DFT results

VMnP (P4/nmm), (100) surface, 8.7 Å film by GGA-PBEsol (remark: doubtful: it includes the strain energy of another functional's geometry) => surface energy 2.48 J/m²
monoclinic IrCoSi2(100) surface (P21), d_slab = 9.2 Å by GGA-PBE => surface energy 2.13 J/m²
orthorhombic Sr2Si (Pnma), (010) surface, 5.2 Å film by GGA-PBE => surface energy 0.40 J/m²
monoclinic Li2Au5(100) surface (C2/m), d_slab = 9.4 Å by GGA-PBEsol => surface energy 0.79 J/m²
monoclinic YScInN3(100) surface (C2/m), d_slab = 4.9 Å by r²SCAN => surface energy 2.84 J/m²
monoclinic CoSb2(001) surface (P21/c), d_slab = 11.5 Å by MACE-MPA-0 (machine-learned potential) (remark: doubtful) => surface energy 0.77 J/m²
orthorhombic ordered Cd0.5Zn0.5O(010) surface (Pmn21), d_slab = 18.3 Å by GGA-PBEsol => surface energy 2.14 J/m²
rhombohedral ordered InP0.5Sb0.5(11-20) surface (R3m), d_slab = 8.7 Å by GGA-PBEsol => surface energy 0.44 J/m²
trigonal Pb3SSeTe(11-20) surface (P3m1), d_slab = 6.4 Å by LDA => surface energy 0.57 J/m²
fluorite-type TiH2(110) surface, d_slab = 10.8 Å by GGA-PBEsol => surface energy 1.90 J/m²
rhombohedral ordered Cs0.5Na0.5Cl(11-20) surface (R-3m), d_slab = 4.4 Å by GGA-PBE => surface energy 0.10 J/m²
L12 Fe3Ni(111) surface, d_slab = 6.0 Å by GGA-PBE (remark: doubtful: it includes the strain energy of another functional's geometry) => surface energy 2.10 J/m²
beta-Si3N4 (P63/m), (0001) surface, 5.8 Å film by GGA-PBEsol => surface energy 2.77 J/m²; vs lab value: Si3N4 (phase not stated): mean surface energy 1.8 J/m² (clean powder surface)
tetragonal ordered Sc0.6In0.4N(110) surface (I4/mmm), d_slab = 4.5 Å by GGA-PBEsol => surface energy 1.08 J/m²
tetragonal TiMoCoAu(110) surface (P4mm), d_slab = 4.5 Å by GGA-PBE => surface energy 1.71 J/m²
Zn3S2Se (P3m1), (11-20) surface, 3.9 Å film by GGA-PBEsol => surface energy 0.38 J/m²
rhombohedral VSiC2(11-20) surface (R3m), d_slab = 6.2 Å by GGA-PBEsol => surface energy 2.32 J/m²
Cu3Sn (P63/mmc), (0001) surface, 6.5 Å film by GGA-PBE => surface energy 0.92 J/m²
cubic LiZn(110) surface (Pm-3m), d_slab = 10.7 Å by GGA-PBEsol => surface energy 0.76 J/m²
TaAsP (C2/m), (100) surface, 12.1 Å film by GGA-PBEsol (remark: doubtful: it includes the strain energy of another functional's geometry) => surface energy 1.83 J/m²
Na2SO4 (V), (001) surface, d_slab = 9.4 Å by MACE-MPA-0 (machine-learned potential) => surface energy 0.34 J/m²
InGa4AlN6 (Cm), (010) surface, 4.9 Å film by GGA-PBE => surface energy 1.63 J/m²
RuIr (P4/mmm), (110) surface, 3.8 Å film by GGA-PBE => surface energy 3.02 J/m²
α-quartz SiO2(0001) surface, d_slab = 9.1 Å by RPBE (remark: doubtful: it includes the strain energy of another functional's geometry) => surface energy 2.16 J/m²; vs lab value: SiO2 (quartz, P3121): mean surface energy 0.78 J/m² (powder)